DFT results

compound, system, functional, remark, log10 of the binding constant at 25 °C
displacement of 3 H2O from aqueous [In(H2O)6]³⁺ by one C4H5NO4²⁻ ion to form [In(C4H5NO4)(H2O)3]⁺, "ligand, in any protonation state: L-aspartate", PBE0-D3(BJ)/SMD//B3LYP-D4 with no outer waters, the same calculation in ωB97M-V/SMD missed its lab check; the method's mean absolute error on like measurements is 8.8 log units, 29.3
the aqueous equilibrium [Ca(H2O)8]²⁺ + H2PO4⁻ ⇌ [Ca(H2PO4)(H2O)7]⁺ + H2O, "ligand, in any protonation state: phosphate", PBE0-D3(BJ)/SMD//B3LYP-D4 with 12 explicit outer waters, the same calculation in ωB97M-V/SMD missed its lab check; the method's mean absolute error on like measurements is 2.2 log units, 0.9